Computed values

orthorhombic PtCo$_{3}$Fe$_{2}$ [Cmmm], [001] axis strained uniaxially by -2%
functional: EAM (force field)
energy relative to the unstrained cell: 1.440 meV/atom
uniaxial stress, positive in tension: -2.025 GPa